Task: estimate the LAK on r2SCAN geometries result for a Zn atom (neighbours O at 1.90, 1.93 and 2.04 Å; H at 1.71 Å; nearest metal Zn at 2.79 Å; 1.71 Å from the defect) at interstitial H (charge 0; as H on metal; nearest metals Zn at 1.7 Å, Zn at 1.7 Å, Ga at 2.8 Å, In at 3.1 Å and In at 3.2 Å) in amorphous InGaZnO4 (cooled at 3 K/ps) (remark: a learned potential made the glass; the structure isn't a minimum in HSE06; this form is never the stable one in HSE06).
Answer: s-channel spin population in the atom's projector augmented-wave sphere 0.001 electrons, p component of the local spin magnetization in the PAW sphere 0.020 electrons and d component of the site-projected spin magnetisation (PAW sphere) 0.040 electrons